First-principles data

| formula | space group | system | functional | remark | total spin moment m$_{s}$ of the cell [Bohr magnetons] | largest single-site spin moment (m$_{max}$) [Bohr magnetons] |
|---|---|---|---|---|---|---|
| thortveitite-type Sc$_{2}$Ge$_{2}$O$_{7}$ | C2/m, no. 12 | As substituting for Ge, 1 of 8 replaced | r2SCAN+D3(BJ)-ATM | - | 1 | 0.211 |
| ordered Ga$_{0.25}$Al$_{0.75}$P | Amm2, no. 38 | neutral P monovacancy (next to 4 Al), 32 atoms per supercell | vdW-DF | - | 0.999 | 0.243 |
| γ′-Ni$_{3}$Al | Pm$\bar{3}$m, no. 221 | Pb substituting for Ni, with 8.33% lead | SCAN+rVV10 | - | 0.000 | 0.000 |
| Rb$_{2}$NaInI$_{4}$ | P2/m, no. 10 | Zn substituting for In, 1 of 4 replaced | r2SCAN+D4 | - | 1 | 0.553 |
| ordered In$_{0.25}$Ga$_{0.75}$Te$_{0.75}$Se$_{0.25}$ | P3m1, no. 156 | Hg substituting for Ga (site 1 of 3), 1 of 12 replaced | optB88-vdW | doubtful | 0.000 | 0.000 |
| LiBaOH | P4/nmm, no. 129 | Zn substituting for Li, 1 of 8 replaced | DFT (PBEsol) | doubtful: the moment doesn't fit the electron count, so bands are partly filled on this k-mesh | 0.778 | 0.079 |
| tetragonal LaVO4 | I41/amd | Ta substituting for La, 1 in 6 | r2SCAN meta-GGA | - | 2 | 0.901 |
| HfPt$_{2}$S$_{3}$Se$_{3}$ | P3m1, no. 156 | Bi substituting for Se (site 2 of 3), 1 of 12 replaced | HSE06+D3(BJ) | doubtful | 0.000 | 0.000 |